- (011) orthorhombic Ba6Ag5 surface in Immm: r2SCAN workfunction 2.37 eV
- (01-12) rhombohedral SrSn2Bi surface in R-3m: r²SCAN+rVV10 workfunction 3.26 eV
- (0001) trigonal Nb10Ge7 surface in P-31m: r2SCAN workfunction 3.77 eV
- (015) orthorhombic Ni2Pt7 surface in Immm: r2SCAN workfunction 5.22 eV
- (110) cubic Os2HfSn surface in Fm-3m: r²SCAN+rVV10 workfunction 4.49 eV
- Zr3P in P42/n, (101) surface: r2SCAN workfunction 3.46 eV
- (100) orthorhombic NbW3Mo2 surface in Imma: r2SCAN workfunction 4.61 eV
- (111) orthorhombic Ni4Zn2AlGe surface in Pmmm, non-spin-polarized: r2SCAN workfunction 4.74 eV